Formula & Symmetry & System & Theory & Remark & Result \\
\hline
Ca1 Ga2 Ni1 Ru1(100) slab & #119 & thickness t = 8.3 Å & DFT (PBEsol) & - & WF 3.99 eV \\
Cu1 In4 Pd5(110) slab & #123 & thickness t = 4.5 Å & DFT (PBEsol) & - & surface energy 1.06 J/m^2 \\
fluorite-type vanadium dihydride & - & neutral Va_{H} center, simulation box of 24 atoms & HSE06 hybrid DFT & - & near-Fermi-level density of states (DOS, window half-width ≈ 0.4 eV) 0.377 states/eV per atom \\
Ta2PdSe6 & C2/m & - & r2SCAN+rVV10 & - & near-Fermi-level density of states (DOS, window half-width ≈ 0.4 eV) 0.151 states/eV per atom \\
Ag6 Ba1 In6 & #12 & neutral Ba_{In} center (site 3 of 3), 26-atom simulation cell, with respect to the elemental phases & DFT-LDA & doubtful: it includes the strain energy of another functional's geometry & energy of formation 0.21 eV \\
Pt5 Ta1(010) slab & #65 & thickness t = 5.9 Å & HSE06 hybrid DFT & doubtful: it includes the strain energy of another functional's geometry & surface energy 1.64 J/m^2 \\
Ag2 Rh1 Sr4 & #12 & - & MACE-MPA-0 (machine-learned potential) & - & min. optical phonon freq. at Γ (imag. as negative) 45.34 1/cm \\
SrCoSeO6 & P312 & - & r2SCAN meta-GGA & - & near-Fermi-level density of states (DOS, window half-width ≈ 0.2 eV) 0.430 states/eV per atom; spin polarisation in the vicinity of the Fermi level -100 %; maximum atom-resolved spin moment 0.656 Bohr magnetons \\
Co1 Ir3 Ni2 Y6 Zn3 & #44 & - & SOGGA & doubtful: it includes the strain energy of another functional's geometry & ΔHf -0.54 eV per atom \\
RbInSeS & P2/m & - & HSE06 hybrid DFT & - & ΔHf -0.94 eV per atom \\
Sr3Bi2Se6 & R-3m & - & DFT (PBEsol) & - & calculated largest gap near EF 0.602 eV; calculated E_LUMO − E_HOMO 0.602 eV \\
Ni1 Rh4 & #87 & neutral Ni_{Rh} center, Rh-rich limit, 30-atom supercell & BEEF-vdW & doubtful: it includes the strain energy of another functional's geometry & energy of formation -0.23 eV \\